Simulation summary

Zr4N2AsSb (P-6m2)
functional: r2SCAN
phonon contribution to the basal-plane electrical resistivity at 300 K: 47.40 μΩ-cm
phonon resistivity ρ_ph parallel to c at T = 300 K: 51.62 μΩ-cm
electron-phonon mass enhancement parameter λ: 0.673
electronic mean free path ℓ at 300 K: 5.773 nm

SrRhGa3 (I4mm)
functional: r2SCAN
phonon contribution to the basal-plane electrical resistivity at 300 K: 24.36 μΩ-cm
phonon resistivity ρ_ph parallel to c at T = 300 K: 38.57 μΩ-cm
electron-phonon mass enhancement parameter λ: 0.714
electronic mean free path ℓ at 300 K: 4.825 nm

Sr2PdZn (R3m)
functional: r2SCAN
phonon contribution to the basal-plane electrical resistivity at 300 K: 12.54 μΩ-cm
phonon resistivity ρ_ph parallel to c at T = 300 K: 15.87 μΩ-cm
electron-phonon mass enhancement parameter λ: 0.196
electronic mean free path ℓ at 300 K: 14.67 nm

Ga₂NAs (No. 156), (0001) in-plane biaxial strain of -1%
functional: PBEsol
phonon contribution to the basal-plane electrical resistivity at 300 K: 31.23 μΩ-cm
phonon resistivity ρ_ph parallel to c at T = 300 K: 55.55 μΩ-cm
electron-phonon mass enhancement parameter λ: 0.283
electronic mean free path ℓ at 300 K: 12.39 nm

HfTiMoPd (No. 99)
functional: r2SCAN
phonon contribution to the basal-plane electrical resistivity at 300 K: 17.32 μΩ-cm
phonon resistivity ρ_ph parallel to c at T = 300 K: 24.65 μΩ-cm
electron-phonon mass enhancement parameter λ: 0.412
electronic mean free path ℓ at 300 K: 8.071 nm

Ti2ReB2 (P4/mbm)
functional: r2SCAN
phonon contribution to the basal-plane electrical resistivity at 300 K: 18.87 μΩ-cm
phonon resistivity ρ_ph parallel to c at T = 300 K: 6.362 μΩ-cm
electron-phonon mass enhancement parameter λ: 0.202
electronic mean free path ℓ at 300 K: 18.47 nm

Au₅InSb (No. 123)
functional: r2SCAN
phonon contribution to the basal-plane electrical resistivity at 300 K: 22.57 μΩ-cm
phonon resistivity ρ_ph parallel to c at T = 300 K: 25.15 μΩ-cm
electron-phonon mass enhancement parameter λ: 0.830
electronic mean free path ℓ at 300 K: 5.540 nm

Hf₂CoPtGe₂ (No. 156)
functional: r2SCAN
phonon contribution to the basal-plane electrical resistivity at 300 K: 48.10 μΩ-cm
phonon resistivity ρ_ph parallel to c at T = 300 K: 116.2 μΩ-cm
electron-phonon mass enhancement parameter λ: 0.328
electronic mean free path ℓ at 300 K: 4.741 nm

LaYSnSe (No. 160)
functional: r2SCAN
remark: doubtful
phonon contribution to the basal-plane electrical resistivity at 300 K: 47.46 μΩ-cm
phonon resistivity ρ_ph parallel to c at T = 300 K: 62.60 μΩ-cm
electron-phonon mass enhancement parameter λ: 0.187
electronic mean free path ℓ at 300 K: 10.43 nm

SrAuPtSi₂ (No. 119)
functional: r2SCAN
phonon contribution to the basal-plane electrical resistivity at 300 K: 44.50 μΩ-cm
phonon resistivity ρ_ph parallel to c at T = 300 K: 30.07 μΩ-cm
electron-phonon mass enhancement parameter λ: 0.960
electronic mean free path ℓ at 300 K: 3.937 nm

Co₂Ge₂Si (No. 164)
functional: r2SCAN
phonon contribution to the basal-plane electrical resistivity at 300 K: 45.78 μΩ-cm
phonon resistivity ρ_ph parallel to c at T = 300 K: 46.64 μΩ-cm
electron-phonon mass enhancement parameter λ: 0.339
electronic mean free path ℓ at 300 K: 5.557 nm

CaRhZn₂ (No. 160), lattice parameters set to CaAgZn₂ values
functional: r2SCAN
phonon contribution to the basal-plane electrical resistivity at 300 K: 18.39 μΩ-cm
phonon resistivity ρ_ph parallel to c at T = 300 K: 58.08 μΩ-cm
electron-phonon mass enhancement parameter λ: 0.486
electronic mean free path ℓ at 300 K: 6.432 nm